Simulation summary

oxygen vacancy near the a-Al2O3/a-InGaZnO4 interface (a-InGaZnO4 side of interface 2, d = 1.6 Å) was studied in DFT-r2SCAN (remark: one site in one model; one charge is only metastable; the glass itself may hold the carrier; includes a wider rearrangement of the stack; a lower structure may be missing; the same calculation in HSE06 missed its lab check), where its +2/+1 CTL referenced to the VBM of amorphous InGaZnO4 equals 2.32 eV and its +2/0 CTL referenced to the VBM of amorphous InGaZnO4 equals 1.86 eV.